DFT results

crystal & space group & case & functional & calculated bandgap [eV] & experiment \\
\hline
antifluorite Mg$_2$Si & - & -3.6% [001] uniaxial strain & hybrid DFT (HSE06) & 0.29 & unstrained Mg2Si (antifluorite, Fm-3m): band gap = 0.77 eV (0 K, indirect) \\
tetragonal CsRbMg$_2$Sb$_2$ & #99 & - & hybrid DFT (HSE06) & 1.49 & - \\
Te & P3$_2$21 & - & HSE06+D3 & 1.40 & Te (hexagonal, P3121): band gap = 0.33 eV \\
GaNiPt & P6$_3$/mmc & - & hybrid DFT (HSE06) & 0.00 & - \\